Formula	System	Functional	Remark	Result
Si–C bond scission by water in the low-k SiOCH cluster model Si(OH)2F–CH3 under aqueous conditions	neat H₂O, 3 added explicit H₂O, associative route other than the lowest-lying one located	ωB97M-V/SMD//B3LYP-D4	this method missed its lab check	Gibbs free energy of activation ΔG‡ at 25 °C for the greatest climb from the reactants or any previously reached minimum 186.7 kJ mol⁻¹
atomic F coadsorbed with 23.6 preadsorbed B atoms per nm² on Ru(0001)	1.02 nm² of surface per periodic cell	r²SCAN+rVV10//rev-vdW-DF2	the same calculation in rev-vdW-DF2 missed its lab check on clean surfaces; the surface itself rearranges; the layer rearranges into a lower form than its reference; the search may have missed a lower arrangement of the layer	ΔE_ads (negative for stable adsorption) -5.00 eV; adsorption energy difference from the bare surface (positive if weaker) -0.78 eV